r²SCAN+rVV10 gives a surface Si atom (bonded to 3 O, and to N of the adsorbate; 1.8 Å below the adsorbate-free surface's top heavy atom) beside reacted ZrCp(NMe2)3 (split into C9H17FN2Zr (with F from the slab, with no bond to the surface) and C2H6N (on Si)) on low-cristobalite SiO<sub>2</sub>(101) with surface fluorine at an areal density of 4.9 nm⁻² (coverage 0.61 × 10¹⁴ cm⁻²) (remark: other products may be lower) a smallest bonded Si–O distance of 1.62 Å, a distance from Si to its farthest bonded O neighbor of 1.64 Å and a surface–adsorbate Si–N bond length of 1.68 Å.